Calculated properties

* Mn9Co7 (Pm-3m): r²SCAN magnetisation 1.86 T, spin polarisation at Fermi level 84 %
* tetragonal Ti4MnCo3 (P4/mmm, No. 123): r²SCAN magnetisation 0.23 T, spin polarisation at Fermi level 52 %
* rhombohedral Rb3In3RhO8 (R-3m, No. 166): r²SCAN magnetisation 0.049 T
* trigonal BaUNi2As2 (P-3m1, No. 164): r²SCAN magnetisation 0.19 T, spin polarisation at Fermi level 66 %